Formula, Symmetry, Functional, V/N [A^3/atom]
Sc2HfN3, P-3m1, GGA-PBEsol, 11.2
ScTiGe, I4/mmm, r²SCAN, 18.7
NiIrP, F-43m, r²SCAN, 13.0
Na2Ti2O5, C2/m, r²SCAN, 13.5